DFT results

Q: What does r2SCAN give for sulfur trapped by the cobalt vacancy in cobalt monosilicide in P213 (S next to 3 Co and 5 Si)?
A: The smallest ħω of the three localized S modes in a rigid host lattice is 32 meV, the S vibrational energy ħω (middle of three modes, frozen host lattice) is 35 meV and the highest vibrational mode energy ħω of S (host atoms fixed) is 42 meV.